Calculated properties

Formula; Symmetry; System; Method; Remark; Result
YZr2Ni; P4mm; -; r2SCAN; -; "intraband plasma frequency 3.51 eV; rms Fermi velocity ⟨v_F²⟩^(1/2) 3.84 ×10⁵ m/s; product of resistivity and mean free path 15.7 ×10⁻¹⁶ Ω m²; minimum plasma energy ħω_p 2.88 eV; largest intraband plasma frequency 3.79 eV; ρ × λ (best axis) 13.2 ×10⁻¹⁶ Ω m²"
HfZr3Bi2As2; P3m1; -; r2SCAN; -; "Hf-site Vzz -5.25 ×10²¹ V/m²; hafnium electric field gradient (EFG) asymmetry parameter 0.00; abs(CQ) for Hf 428 MHz; maximum hafnium nuclear quadrupole resonance (NQR) frequency 91.7 MHz"
LiZnNiF6; P4_2nm; -; r2SCAN+U; -; "⟨V_Bader⟩(Li) 2.9 Å^3; ⟨V_Bader⟩(Zn) 8.4 Å^3; ⟨V_Bader⟩(Ni) 7.1 Å^3; ⟨V_Bader⟩(F) 12.6 Å^3"
CrOF; P21/c; -; r2SCAN+U; -; "single-crystal elastic constant C11 267 GPa; single-crystal elastic constant C12 117 GPa; single-crystal elastic constant C13 109 GPa; single-crystal elastic constant C22 206 GPa; single-crystal elastic constant C23 140 GPa; single-crystal elastic constant C33 278 GPa"
CaMgNiGe2; I-4m2; -; r2SCAN; metallic, and in good metals electrons carry most of the heat; "B/G 1.63; longitudinal acoustic velocity 5.36 km s⁻¹; transverse sound velocity 3.12 km s⁻¹; Debye-averaged speed of sound 3.46 km s⁻¹; θ_Debye 389 K; κph,min 0.92 W/m-K"
ScPuBr4; P-1; -; r2SCAN+rVV10; -; "magnitude of the Sc spin magnetic moment with spin-orbit coupling 0.61 Bohr magnetons; magnitude of the Pu spin magnetic moment with spin-orbit coupling 5.11 Bohr magnetons"
ScRhSb; Pnma; -; r2SCAN; -; "intraband plasma frequency 3.37 eV; rms Fermi velocity ⟨v_F²⟩^(1/2) 4.44 ×10⁵ m/s; product of resistivity and mean free path 20.0 ×10⁻¹⁶ Ω m²; minimum plasma energy ħω_p 2.54 eV; largest intraband plasma frequency 4.23 eV; ρ × λ (best axis) 12.6 ×10⁻¹⁶ Ω m²"
Bi2Fe2O7; Fd-3m; -; HSE06; -; theoretical bandgap Eg for a single spin orientation 2.44 eV
ScPd6Pt; P4/mmm; -; r2SCAN; -; "ratio of absorption cross-section to particle volume for a small sphere suspended in water at wavelengths of 400 to 700 nm 13 μm²/μm³; ratio of absorption cross-section to particle volume for a small sphere suspended in water at wavelengths of 700 to 1350 nm 4.8 μm²/μm³"
GaCrSnO6; P4_2nm; 119Sn Mössbauer resonance; r2SCAN; -; "δIS (Sn, rel. to CaSnO3 or SnO2) 0.14 mm/s; Sn quadrupole splitting -0.52 mm/s; Sn-site Vzz 6.12 ×10²¹ V/m²; tin electric field gradient (EFG) asymmetry parameter 0.35"
Tl3Mn2SnF9; P-3m1; -; r2SCAN+U; -; "electron occupation of the 5s subshell per tin atom 1.8; barycentre of the filled part of the Sn 5s band referenced to the valence band edge Ev -3.81 eV; electron occupation of the 5p subshell per tin atom 0.7; barycentre of the filled part of the Sn 5p band referenced to the valence band edge Ev -5.74 eV; electron occupation of the 2p subshell per fluorine atom 5.7; barycentre of the filled part of the F 2p band referenced to the valence band edge Ev -4.68 eV"
CaPb4Se5; I4/mmm; -; r2SCAN shifted to the HSE06 gap + spin-orbit coupling; -; "no(589 nm) 5.04; refractive index nc at 589 nm 4.50"